First-principles data

Compound	Space group	Case	Method	Remark	Result
SrAu2In	R-3m	Sn substituting for In, 1 in 8	HISS	-	density of states within about 0.4 eV of the Fermi level 0.375 states/eV per atom
RhPd2In4	I4/mmm	neutral C interstitial, 28-atom cell	MS1	-	density of states within about 0.4 eV of the Fermi level 0.426 states/eV per atom
PtInF6	P-1	neutral V_F (site 2 of 3), 32 atoms per supercell	HSE06 hybrid DFT	doubtful: the average over energy may be far from the value at the Fermi level itself, and can even change the other way	density of states within about 0.4 eV of the Fermi level 0.178 states/eV per atom
TiVWMn	F-43m	Li_Mn, 1 in every 8 substituted	DFT (PBEsol)	-	density of states within about 0.4 eV of the Fermi level 1.132 states/eV per atom
Pt2Si3	P63/mmc	Pb_Pt, 25% Pb doping	DFT-LDA	-	density of states within about 0.4 eV of the Fermi level 0.292 states/eV per atom
La2Pd4AuSb3	C222	-	HSE06 hybrid DFT	-	density of states within about 0.4 eV of the Fermi level 0.313 states/eV per atom
YCuAs2	C2/m	neutral Cu_i, 32 atoms per supercell	DFT (PBEsol)	-	density of states within about 0.4 eV of the Fermi level 0.187 states/eV per atom
MgSn5	P-62m	neutral V_Sn (next to 2 Mg and 10 Sn), 36 atoms per supercell	DFT-LDA	doubtful	density of states within about 0.4 eV of the Fermi level 0.497 states/eV per atom
Co3In2O8	C2/m	neutral In_i, 26 atoms per supercell	DFT-LDA	doubtful: a label or description may not fit the structure that was computed	density of states within about 0.4 eV of the Fermi level 0.599 states/eV per atom; spin polarisation near the Fermi level -15.18 %; net spin moment of the cell 2.305 μB; largest spin moment on one atom 0.990 μB
Be17Hf2	R-3m	neutral V_Be (10-fold site), 38 atoms per supercell	DFT (PBEsol)	-	density of states within about 0.4 eV of the Fermi level 0.184 states/eV per atom
Rh3CrAs4	Pm	-	HSE06 hybrid DFT	-	density of states within about 0.4 eV of the Fermi level 0.342 states/eV per atom; spin polarisation near the Fermi level -25.79 %; largest spin moment on one atom 2.649 μB
Hf2Zr2TaS10	P-3m1	-	r²SCAN-L	-	density of states within about 0.4 eV of the Fermi level 0.218 states/eV per atom
TiCu2Al	P63/mmc	-	MS-PBEl	-	density of states within about 0.4 eV of the Fermi level 0.436 states/eV per atom
Pt4Ag2Se7S	C2	close pair	TM	-	density of states within about 0.4 eV of the Fermi level 0.476 states/eV per atom
MoRu4Al3	I4/mmm	neutral Ru_Mo, 32 atoms per supercell	r2SCAN meta-GGA	-	density of states within about 0.4 eV of the Fermi level 0.537 states/eV per atom
A15 Mo3Ir	-	-	BEEF-vdW	-	density of states within about 0.4 eV of the Fermi level 1.147 states/eV per atom
Pd4GeSe8	I-4m2	-	r2SCAN meta-GGA	-	density of states within about 0.4 eV of the Fermi level 0.528 states/eV per atom
half-Heusler MgCuSb	-	neutral V_Mg, 24 atoms per supercell	DFT (PBEsol)	-	density of states within about 0.4 eV of the Fermi level 0.220 states/eV per atom
TiAg2Al9	P4/mmm	neutral V_Al (site 2 of 4), 48 atoms per supercell	HSE06 hybrid DFT	-	density of states within about 0.4 eV of the Fermi level 0.340 states/eV per atom
MgCu2Zn4	I4/mmm	neutral Cu vacancy, 28-atom cell	r²SCAN+D3(BJ)-ATM	-	density of states within about 0.4 eV of the Fermi level 0.291 states/eV per atom
SrMg2Sn2	P4/nmm	neutral Mg vacancy (4-fold site), 30-atom cell	HSE06 hybrid DFT	-	density of states within about 0.4 eV of the Fermi level 0.264 states/eV per atom
Au3Cu	Pm-3m	Sn substituting for Au, 1 in 24	r2SCAN meta-GGA	-	density of states within about 0.4 eV of the Fermi level 0.292 states/eV per atom
ZrNbGe2Sb2	P4mm	neutral Zr-on-Ge antisite, 24-atom cell	HSE06 hybrid DFT	-	density of states within about 0.4 eV of the Fermi level 0.295 states/eV per atom
LaNiAuSn2	Cmme	-	HSE12	-	density of states within about 0.4 eV of the Fermi level 0.286 states/eV per atom
Sc3Pt2Ga	Immm	-	r2SCAN meta-GGA	-	density of states within about 0.4 eV of the Fermi level 0.520 states/eV per atom
Sc2ZrNiCu2Al2Ga	Amm2	-	DFT-LDA	-	density of states within about 0.4 eV of the Fermi level 0.602 states/eV per atom
Ga4Al4N5As3	Cm	neutral Ga_As (next to 4 Ga), 32 atoms per supercell	DFT (PBEsol)	-	density of states within about 0.4 eV of the Fermi level 0.109 states/eV per atom
Mg2AgGeTe4	I-42m	Ga_Ge, 1 in every 5 substituted	r²SCAN+SOC	-	density of states within about 0.4 eV of the Fermi level 0.249 states/eV per atom
Ta2NbMoB4	Amm2	neutral V_B (site 1 of 3), 24 atoms per supercell	BEEF-vdW	-	density of states within about 0.4 eV of the Fermi level 0.282 states/eV per atom
Zr2InN	P63/mmc	Sc substituting for Zr, 1 in 16	r2SCAN meta-GGA	-	density of states within about 0.4 eV of the Fermi level 0.381 states/eV per atom
Pd2AgCu9Sn4	Pm	Zn_Cu (site 3 of 9), 1 in every 18 substituted	r2SCAN meta-GGA	-	density of states within about 0.4 eV of the Fermi level 0.276 states/eV per atom
CoAl6Si2	P31m	-	rMS-RPBEl	-	density of states within about 0.4 eV of the Fermi level 0.259 states/eV per atom